formula; space group; case; theory; remark; highest-frequency Γ mode without LO–TO splitting [cm⁻¹]
AuAgCl6; R-3; (0001)-plane biaxial strain: -0.5%; DFT-LDA; without LO-TO splitting; 305
ordered In0.5Al0.25Ga0.25As0.5Sb0.5; Pm; (001)-plane biaxial strain: -3%; PET-OMAD-S (machine-learned potential); without LO-TO splitting; 336
ordered Mg0.5Cd0.5PbP2; I-4; -; DFT (r2SCAN); without LO-TO splitting; 355
Ru2Si3; I4/mmm; with the lattice vectors of Ru2Al3; hybrid DFT (HSE06); "doubtful: a missing or small moment may come from starting with too little spin, or none; without LO-TO splitting"; 394
WAg2Cu; Pmmm; -; DFT (PBEsol); without LO-TO splitting; 194
ZnNi2AuN; P4/mmm; with the lattice vectors of MgNi2AuN; DFT (PBEsol); without LO-TO splitting; 547
CoSn2; Fm-3m; +1% equibiaxial strain in (001), other strain components zero; hybrid DFT (HSE06); without LO-TO splitting; 185
CsSrInI6; P312; -; r2SCAN+D3(BJ); without LO-TO splitting; 147
TiCr2; Fd-3m; uniaxial strain ∥ [111]: +0.5%; DFT (r2SCAN); without LO-TO splitting; 409
Sn3Pt2S8Se2; P3m1; -1.5% strain along [11-20], no Poisson relaxation; r2SCAN+D3(BJ); without LO-TO splitting; 370
Ti4AuInN2; P-6m2; -; DFT (PBEsol); without LO-TO splitting; 602
GaTeCl; P21/m; -; optPBE-vdW; without LO-TO splitting; 368